{"formula": "C49 TiSi2", "case": "(110) face, thickness t = 17.0 Å", "xc": "r²SCAN", "mean nearest-neighbor separation [Å]": 2.471, "slab thickness d between the centres of the outermost atoms [Å]": 15.93, "closest atom–atom distance [Å]": 2.371}
{"formula": "Al3Ir", "sg": "Cmcm", "case": "(010) face, thickness t = 9.5 Å", "xc": "r²SCAN", "mean nearest-neighbor separation [Å]": 2.550, "slab thickness d between the centres of the outermost atoms [Å]": 8.339, "closest atom–atom distance [Å]": 2.515}
{"formula": "SnRaF6", "sg": "R-3", "case": "(11-20) face, thickness t = 11.3 Å", "xc": "PBEsol", "mean nearest-neighbor separation [Å]": 2.083, "slab thickness d between the centres of the outermost atoms [Å]": 10.40, "closest atom–atom distance [Å]": 1.963}
{"formula": "AuRbTe", "sg": "P63/mmc", "case": "(11-20) face, thickness t = 4.7 Å", "xc": "r²SCAN", "mean nearest-neighbor separation [Å]": 2.908, "slab thickness d between the centres of the outermost atoms [Å]": 3.201, "closest atom–atom distance [Å]": 2.601}
{"formula": "Sn2Zn2Sr", "sg": "P21/m", "case": "(010) face, thickness t = 9.0 Å", "xc": "r²SCAN", "mean nearest-neighbor separation [Å]": 2.833, "slab thickness d between the centres of the outermost atoms [Å]": 7.292, "closest atom–atom distance [Å]": 2.603}
{"formula": "TiSn3S7Se", "sg": "Pm", "case": "sheet, 1 layer", "xc": "HSE06+D3", "mean nearest-neighbor separation [Å]": 2.515, "thickness d from the bottommost to the topmost atom [Å]": 3.077, "lattice parameter along the a axis [Å]": 3.606, "unit cell dimension b [Å]": 12.59}
{"formula": "AlMnB", "sg": "C2/m", "case": "(010) face, thickness t = 7.3 Å", "xc": "r²SCAN", "mean nearest-neighbor separation [Å]": 1.978, "slab thickness d between the centres of the outermost atoms [Å]": 6.232, "closest atom–atom distance [Å]": 1.588}
{"formula": "BiPdMg2", "sg": "P4/mmm", "case": "(110) face, thickness t = 7.0 Å", "xc": "r²SCAN", "mean nearest-neighbor separation [Å]": 2.811, "slab thickness d between the centres of the outermost atoms [Å]": 4.943, "closest atom–atom distance [Å]": 2.573}
{"formula": "YMg6Ca2", "sg": "P6/mmm", "case": "(10-10) face, thickness t = 7.9 Å", "xc": "r²SCAN", "mean nearest-neighbor separation [Å]": 3.121, "slab thickness d between the centres of the outermost atoms [Å]": 5.200, "closest atom–atom distance [Å]": 2.952}
{"formula": "Zn2CdPbSe4", "sg": "I-4", "case": "(100) face, thickness t = 9.2 Å", "xc": "HSE06", "mean nearest-neighbor separation [Å]": 2.512, "slab thickness d between the centres of the outermost atoms [Å]": 9.621, "closest atom–atom distance [Å]": 2.383}
{"formula": "Al2S3", "sg": "C2/m", "case": "(100) face, thickness t = 7.4 Å", "xc": "HSE06", "mean nearest-neighbor separation [Å]": 2.271, "slab thickness d between the centres of the outermost atoms [Å]": 5.345, "closest atom–atom distance [Å]": 2.238}
{"formula": "Cu2Ag7", "sg": "P-1", "case": "(010) face, thickness t = 9.6 Å", "xc": "r²SCAN", "mean nearest-neighbor separation [Å]": 2.666, "slab thickness d between the centres of the outermost atoms [Å]": 9.008, "closest atom–atom distance [Å]": 2.574}
{"formula": "CaBa3", "sg": "P-6m2", "case": "(11-20) face, thickness t = 4.2 Å", "xc": "r²SCAN", "mean nearest-neighbor separation [Å]": 4.241, "slab thickness d between the centres of the outermost atoms [Å]": 2.716, "closest atom–atom distance [Å]": 4.133}
{"formula": "Fe2La3N3P2", "sg": "I4/mmm", "case": "(100) face, thickness t = 5.6 Å", "xc": "r²SCAN", "mean nearest-neighbor separation [Å]": 2.075, "closest atom–atom distance [Å]": 1.674}
{"formula": "Al2Ti", "sg": "Pmmn", "case": "(100) face, thickness t = 7.7 Å", "xc": "r²SCAN", "mean nearest-neighbor separation [Å]": 2.742, "slab thickness d between the centres of the outermost atoms [Å]": 5.992, "closest atom–atom distance [Å]": 2.709}
{"formula": "Mo8Ta3", "sg": "C2/m", "case": "(110) face, thickness t = 8.3 Å", "xc": "r²SCAN", "mean nearest-neighbor separation [Å]": 2.593, "slab thickness d between the centres of the outermost atoms [Å]": 7.407, "closest atom–atom distance [Å]": 2.453}
{"formula": "InYSe3", "sg": "R3c", "case": "(11-20) face, thickness t = 10.6 Å", "xc": "PBEsol", "mean nearest-neighbor separation [Å]": 2.662, "slab thickness d between the centres of the outermost atoms [Å]": 10.51, "closest atom–atom distance [Å]": 2.511}
{"formula": "VNbLi2Se4", "sg": "P-6m2", "case": "(11-20) face, thickness t = 6.8 Å", "xc": "PBEsol", "mean nearest-neighbor separation [Å]": 2.481, "slab thickness d between the centres of the outermost atoms [Å]": 5.542, "closest atom–atom distance [Å]": 2.263}
{"formula": "Ga2CoRu", "sg": "Fm-3m", "case": "(110) face, thickness t = 4.1 Å", "xc": "r²SCAN", "mean nearest-neighbor separation [Å]": 2.571, "slab thickness d between the centres of the outermost atoms [Å]": 2.661, "closest atom–atom distance [Å]": 2.555}
{"formula": "IrLi2Cl6", "sg": "R-3", "case": "2D slab, 2-layer slab", "xc": "r2SCAN+rVV10", "mean nearest-neighbor separation [Å]": 2.369, "thickness d from the bottommost to the topmost atom [Å]": 8.273, "average layer spacing d_avg [Å]": 5.616}
{"formula": "YPt3P", "sg": "I4mm", "case": "(100) surface, 7.9 Å film", "xc": "r²SCAN", "mean nearest-neighbor separation [Å]": 2.399, "slab thickness d between the centres of the outermost atoms [Å]": 6.565, "closest atom–atom distance [Å]": 2.237}
{"formula": "Zn3NbTi2", "sg": "P4/mmm", "case": "(110) face, thickness t = 7.9 Å", "xc": "r²SCAN", "mean nearest-neighbor separation [Å]": 2.721, "slab thickness d between the centres of the outermost atoms [Å]": 5.946, "closest atom–atom distance [Å]": 2.710}
{"formula": "In2Au6Pd", "sg": "C2/m", "case": "(010) face, thickness t = 8.2 Å", "xc": "r²SCAN", "mean nearest-neighbor separation [Å]": 2.812, "slab thickness d between the centres of the outermost atoms [Å]": 6.498, "closest atom–atom distance [Å]": 2.679}
{"formula": "CrMoTa2N4", "sg": "P-6m2", "case": "(11-20) face, thickness t = 5.7 Å", "xc": "r²SCAN", "mean nearest-neighbor separation [Å]": 2.016, "slab thickness d between the centres of the outermost atoms [Å]": 4.672, "closest atom–atom distance [Å]": 1.959}